Formula, Symmetry, System, Theory, Remark, Result
In₆Ga₂As₄Sb₃P, "Fmm2, orthorhombic", -, hybrid DFT (HSE06), doubtful: it includes the strain energy of another functional's geometry, energy of mixing from In3GaAs2Sb2 and In3GaAs2P2 in the Pmm2 structure 3.672 meV/atom
Pb2SnSSe2, Imm2, "(100) surface, 8.4 Å film", DFT (PBEsol), -, surface energy 0.32 J/m2
Ba3Sr3Ca, P63/m, "(0001) surface, 3.4 Å film", DFT (r2SCAN), -, density of states within about 0.2 eV of the Fermi level 2.204 states/eV per atom
W₃Ru, "Pm3̄n, cubic", "vanadium substituting for tungsten, substitution level 1/24", hybrid DFT (HSE06), -, substitution energy -0.81 eV
MgZn₄S₃Te₂, "R3m, rhombohedral", "(112̄0) surface plane, film thickness 8.0 Å", DFT-LDA, -, electron affinity 3.67 eV
Cd₂SSe, "Pmm2, orthorhombic", "Bi_S (site 2 of 2), substitution level 1/6", hybrid DFT (HSE06), doubtful: it includes the strain energy of another functional's geometry, substitution energy 2.95 eV
Ga3AlSb4, Amm2, "Te substituting for Sb (next to 4 Ga), 1 in 16", DFT (r2SCAN), -, theoretical widest gap near the Fermi level 0.372 eV; theoretical gap between filled and empty levels 0.000 eV
Zr₂SeTe₃, "P3̄m1, trigonal", "free-standing 2D crystal, 1L nanosheet", MS-B86bl, -, work function 4.84 eV
TiV₂Sb, "P4₂/mmc, tetragonal", "neutral vanadium-on-titanium antisite, 32-atom simulation cell, with respect to the elemental phases", DFT (r2SCAN), -, formation energy 0.05 eV
Zr₂S₃, "P3̄1c, trigonal", -, DFT (r2SCAN), -, lattice constant a 6.271 Å; lattice constant c 12.39 Å
NbMo₈, "I4/mmm, tetragonal", -, PET-OMAD-S (machine-learned potential), -, bulk modulus 246 GPa
Cu₄Cd₂HfSnS₈, "Amm2, orthorhombic", -, TPSS, doubtful: it includes the strain energy of another functional's geometry, formation energy -0.52 eV/atom
Ru₂RhCoAl₄, "R3m, rhombohedral", "Ni_Ru (8-fold site), substitution level 1/8", DFT (r2SCAN), -, density of states within about 0.4 eV of the Fermi level 0.342 states/eV per atom
PdAu₄Ag₃, "I4/mmm, tetragonal", -, HSE12s, -, theoretical band gap 0.00 eV
Cs₂RhF₄Cl₂, "I4/mmm, tetragonal", -, PBEsol+SOC, -, magnetic moment 0.08 μB/atom
Nb4FeP, P4/mcc, "Zr substituting for Nb, 1 in 16", DFT (r2SCAN), -, substitution energy -0.06 eV
Cs₃RbCa₂H₈, "Amm2, orthorhombic", -, DFT (r2SCAN), -, formation energy -0.44 eV/atom
Cr₂Ga₂Se₃S₃, "Cm, monoclinic", -, vdW-DF2, -, magnetic moment 0.60 μB/atom
TaPd₁₂Sn₃, "P4/mmm, tetragonal", -, r2SCAN+SOC, -, density of states within about 0.4 eV of the Fermi level 0.284 states/eV per atom
CdSnSiO₅, "C2/c, monoclinic", "V_Cd⁰, 48-atom simulation cell, with respect to the elemental phases", PET-OMat-S (machine-learned potential), -, formation energy 4.92 eV
PtV2S6, C2/m, "sheet, 1 layer", DFT (r2SCAN), doubtful: it includes the strain energy of another functional's geometry, formation energy -0.76 eV/atom
Y₂Sc₃, "I4/mmm, tetragonal", "(110) surface plane, film thickness 9.5 Å", AM05, -, theoretical band gap 0.00 eV
CaNiIn2, Cmcm, -, PBEsol+DMFT, -, largest lasting moment of a d shell in the paramagnet 0.044 μB; largest instantaneous moment of a d shell 0.931 μB; mass enhancement of the quasiparticles 1.105
Fe₃Ir₁₃, "Amm2, orthorhombic", "Fe_Ir⁰ (site 3 of 7), supercell size: 32 atoms, chemical potential limit: Ir-rich", PET-OMat-S (machine-learned potential), -, formation energy 0.07 eV